{"compound": "RbNdW2O8", "space_group": "C2/c, No. 15", "system": "at a temperature of 300 K", "method": "r2SCAN meta-GGA", "third-order force as a percentage of the second-order force for classical thermal displacements": 15, "percent of heat-carrying phonon scattering due to four-phonon processes": 7, "percentage of κ_lat carried by phonon coherences": 11}
{"compound": "BaBiGaO4", "space_group": "P21/m", "method": "HSE06 hybrid DFT", "electronic contribution to the dielectric constant": 3.51, "refraction index": 1.87, "Δn": 0.022, "R (below Eg)": 0.093, "electronic polarizability αe [Å³ per formula unit]": 13.8}